First-principles data

When a neutral S vacancy (site 7 of 10) in Zr2Sn2PtS10 (P3m1) (45-atom cell) is calculated with rev-vdW-DF2, the theoretical largest energy gap near the Fermi level is 0.505 eV and the theoretical energy separation between the highest filled and lowest empty states is 0.505 eV.
We ran HSE06 on a (001) thin film of intermetallic CoPt (~7 Å thick) (remark: doubtful) and found that its vacuum work function is 5.28 eV.
When the (100) surface of BeAg2SnS4 (I-42m) (7.9 Å film) is calculated with mBEEF, the IP is 5.66 eV.
When the (010) surface plane of intermetallic V4Cr3 (Cm, no. 8) (7.2 Å slab) is calculated with r2SCAN, the specific surface energy is 3.30 J/m².
We ran PET-OMat-S (machine-learned potential) on a neutral antimony vacancy defect (Vac_{Sb}) (site 1 of 3) in Al4 P1 Sb3 (R3m, no. 160) (32-atom simulation cell, with respect to the elemental phases) and found that its defect formation enthalpy ΔH_f is 3.06 eV.
We ran r2SCAN on Au2 Ba1 S3 Se1 Sn1 (P1, no. 1) and found that its enthalpy of formation is -0.88 eV per atom.
When neutral hydrogen in an interstitial position (H_{i}) in Cd4 S1 Se3 (C2/m, no. 12) (32-atom simulation cell) is calculated with r2SCAN, the maximum host-atom displacement Δr_max is 0.349 angstrom.
When ZrNb4TaGe4 (zirconium niobium tantalum germanide) (P4/m, no. 83) is calculated with PBEsol (remark: doubtful: the average over energy may be far from the value at the Fermi level itself, and can even change the other way), the N(E) within ~0.4 eV of E_F is 0.528 states/eV per atom.
We ran r2SCAN+SOC on the (001) surface plane of Sc2 Se1 Si1 (Cmcm, no. 63) (3.7 Å slab) (remark: doubtful: it includes the strain energy of another functional's geometry) and found that its specific surface energy is 1.25 J/m².
When Fe3Co7 (P-6m2) is calculated with r2SCAN+rVV10, the N(E) within ~0.4 eV of E_F is 0.881 states/eV per atom, the spin polarization near E_F is -71.00 % and the largest atomic spin magnetic moment is 2.852 μB.
When a 2D form of NiPSe3 (nickel phosphorus triselenide) (R-3, no. 148) (2-layer-thick film) is calculated with TM (remark: not the ground state), the largest atomic spin magnetic moment is 1.297 μB.
When a neutral zinc-on-magnesium antisite defect (Zn_{Mg}) in intermetallic Sr5MgZn2 (Fmmm, no. 69) (32-atom simulation cell, with respect to the elemental phases) is calculated with PET-MAD-S 1.6 (machine-learned potential), the defect formation enthalpy ΔH_f is -0.22 eV.
We ran HSE06 on Be3Cd2Zn2Se7 (beryllium cadmium zinc selenide) (Cm, no. 8) and found that its theoretical largest energy gap near the Fermi level is 2.207 eV and its theoretical energy separation between the highest filled and lowest empty states is 2.207 eV.
We ran r2SCAN on a neutral Sc vacancy (6-fold site) in Sc3Fe4Ge2Si2 (Immm) (33-atom cell, from the pure elements) (remark: not the ground state) and found that its defect formation enthalpy ΔH_f is 3.70 eV.
When Sb substituting for Se (site 2 of 4) in AgBSe2 (P1) (1 in 16) is calculated with BEEF-vdW, the total magnetic moment per cell is 1 μB.
When intermetallic LaRh4Sn6 (I-42m, no. 121) is calculated with r2SCAN, the lattice constant a is 7.016 angstrom, the unit-cell edge length c is 9.646 angstrom, the crystallographic density D_x is 8.833 g/cm³, the average nearest-neighbour interatomic distance is 2.664 angstrom and the minimum interatomic distance is 2.582 angstrom.
We ran MS0 on the (11-20) surface plane of B1 Ga1 N1 P1 (P3m1, no. 156) (9.5 Å slab) and found that its conduction band minimum below the vacuum level is 3.72 eV.
We ran r2SCAN+SOC on the (001) surface plane of LaIr4B4 (lanthanum iridium boride) (P4_2/n, no. 86) (4.0 Å slab) (remark: doubtful: it includes the strain energy of another functional's geometry) and found that its specific surface energy is 2.03 J/m².
We ran HSE06 on the (010) surface plane of Ag2 Ge1 S1 Te2 (Cmc2_1, no. 36) (10.9 Å slab) and found that its IP is 5.57 eV.
When Ir substituting for Ti in cubic SrTiO3 (Pm-3m) (1 in 8) is calculated with MS0 (remark: doubtful: it includes the strain energy of another functional's geometry), the substitution energy E_sub is 8.67 eV.
We ran PBEsol on a neutral Hf vacancy (site 1 of 3) in Hf5Ru4Zn (P4/mmm) (40-atom cell) and found that its N(E) within ~0.4 eV of E_F is 0.367 states/eV per atom.
We ran SevenNet-0+D3(BJ) (machine-learned potential) on a neutral Ta vacancy in KLi6TaO6 (R-3m) (56-atom cell, from the pure elements) and found that its defect formation enthalpy ΔH_f is 17.83 eV.
When the (100) surface of Mg4CuZn (I422) (13.1 Å film) is calculated with r2SCAN, the vacuum work function is 3.49 eV.
When the (11-20) surface plane of PtPd2Ge4 (platinum palladium germanide) (R-3m, no. 166) (9.8 Å slab) is calculated with HSE03, the theoretical band gap E_g is 0.00 eV.